Simulation summary

Compound  Symmetry  System  Method  Remark  Result  experiment
SrCaS2  R-3m  +3% biaxial strain in the (10-10) plane  DD-RSH-CAM  -  theoretical minimum vertical band gap 4.743 eV  -
PtNi₃  R-3m, #166  -  GGA-PBEsol  -  net magnetization 0.58 μB per atom  Ni0.75Pt0.25 (alloy): saturation moment per atom 0.44 μB
ScHBr₂  P6₃/mmc, #194  -  r2SCAN+D3(BJ)  -  mean atomic volume 19.3 Å³/atom  -
LaPtAlSi₂  I4mm, #107  -  r²SCAN  -  ρ_0 × λ (∥ c) 24.61 10⁻¹⁶ Ω m²  -
GaAl4P5  I-4  +1.6% biaxial strain in the (001) plane  BEEF-vdW  -  E_strain 4.200 meV per atom; average in-plane normal stress (+ tensile, − compressive) 2.002 GPa  -
K₂SBr₆  Fm-3m, #225  -  GGA-PBEsol  -  mean atomic volume 29.3 Å³/atom  -
ScNiSi  P-62m, #189  cell parameters taken from ScNiAl  DFT-LDA  -  electronic DOS in a window of about ±0.2 eV centered on the Fermi energy 0.395 states/eV per atom  -
BSi₂P  I-42d, #122  cell parameters taken from BSi₂As  DFT-LDA  -  theoretical minimum vertical band gap 0.406 eV  -
NbSbO5  P4/n  -  RS-DDH  -  theoretical minimum vertical band gap 4.829 eV  -
AgPS  Pnma, #62  -2.4% biaxial strain parallel to (001)  PET-OMAD-S (machine-learned potential)  without LO-TO splitting  top zone-centre optical mode 511 cm-1  -
Zr₂Ta₅NbO₁₂  P1, #1  -  SevenNet-0 (machine-learned potential)  -  formation enthalpy -2.65 eV/atom  -
CsK₃Au₂Bi₂  Pm, #6  -  r2SCAN+D3(BJ)-ATM  doubtful: it includes the strain energy of another functional's geometry  formation enthalpy -0.51 eV/atom  -